crystal, case, functional, remark, result
non-crystalline In–Ga–Zn oxide with [In]:[Ga]:[Zn] = 3:1:1, "O atom (bonded to 1 Ga and 2 Zn; 3.18 Å from the defect) at an O vacancy with one H 2.2 Å away (charge -1; as H on metal; the missing O was bonded to 2 In and 1 Zn; the metals nearest to the vacant site are In at 1.6 Å, Zn at 1.7 Å, In at 2.4 Å, Ga at 3.3 Å and In at 3.5 Å)", r2SCAN, "such values missed their lab check; a learned potential made the glass; it may ionize in a larger cell; metals trap two of the electrons, and in HSE06 such forms are almost never as stable as charge +1", oxygen-17 quadrupolar coupling C_Q 4.21 MHz; η (EFG) 0.82
non-crystalline In–Ga–Zn oxide with [In]:[Ga]:[Zn] = 1:4:1, "O atom (bonded to 3 Ga at 1.83 to 1.97 Å) (the lower in coupling of 2 such), defect-free, melt-quenched sample 7", r2SCAN with semicore states, such values missed their lab check; a learned potential made the glass, oxygen-17 quadrupolar coupling C_Q 3.76 MHz
non-crystalline In–Ga–Zn oxide with [In]:[Ga]:[Zn] = 5:1:3, "O atom (bonded to 3 In and 1 Zn at 1.94 to 2.36 Å), defect-free, melt-quenched sample 5", r2SCAN with semicore states, such values missed their lab check; a learned potential made the glass, oxygen-17 quadrupolar coupling C_Q 2.25 MHz
amorphous In-Ga oxide (In:Ga = 1:5), "O atom (bonded to 3 Ga at 1.82 to 2.02 Å), defect-free, quenched sample 4", r2SCAN with semicore states, such values missed their lab check; a learned potential made the glass, oxygen-17 quadrupolar coupling C_Q 4.37 MHz